Task: estimate the DFT-r2SCAN result for the (0 0 1) surface plane of Ca₂NdMg₄Ge₄ (space group Immm).
Answer: surface energy 0.81 J/m2

Q: What does r²SCAN+rVV10 give for BaSrPtSb (space group F4̄3m) (remark: the magnetic order is undecided)?
A: The net moment is 0.05 μB/atom.

Task: estimate the DFT-r2SCAN result for Sc₂(HPO₃)₃ (space group P6₃/m).
Answer: net moment 0.00 μB/atom

Q: What does DFT-PBE give for the (1 0 0) surface plane of FeBe₃ (space group Pm3̄m)?
A: The surface energy is 2.52 J/m2.

Task: estimate the r²SCAN result for aluminum-doped 4H-SiC with a doping concentration of 10^20.68 cm⁻³, grown at 2200 °C and anion share 1.
Answer: log10 of the holes per cm³ 20.68, log10 of the compensating charge per cm³ 17.24, log10 of the solubility per cm³ 20.65 and supersaturation 0.0285 eV

Q: What does DFT-r2SCAN give for indium titanate (space group C2/m)?
A: The energy of formation is -2.39 eV/atom.

Q: What does DFT-PBEsol give for BaPd₅ (space group P6/mmm)?
A: The volume is 18.7 Å³/atom.

Task: estimate the DFT-PBEsol result for ErNbRu₂ (space group Fm3̄m).
Answer: volume 16.6 Å³/atom